Simulation summary

Crystal	Space group	System	Theory	Remark	Result
ZnSe	-	substitutional Ag on the Zn site	DFT-r2SCAN	-	Q$_{Bader}$(Ag), q = -1 0.28 e
baddeleyite-type HfO$_{2}$	-	Ag in an interstitial position	DFT-r2SCAN	this charge state isn't settled	Q$_{Bader}$(Ag), q = -2 -0.52 e; Q$_{Bader}$(Ag), q = -3 -0.74 e
zinc-blende CdS	F-43m	Ag on Cd's site	DFT-r2SCAN	-	Q$_{Bader}$(Ag), q = -1 0.41 e
rhombohedral GaInZnO$_{4}$	R3m	substitutional Ag on the In site	DFT-r2SCAN	-	Q$_{Bader}$(Ag), q = +2 1.51 e; Q$_{Bader}$(Ag), q = +1 1.37 e; Q$_{Bader}$(Ag), q = 0 1.21 e; Q$_{Bader}$(Ag), q = -1 0.98 e; Q$_{Bader}$(Ag), q = -2 0.60 e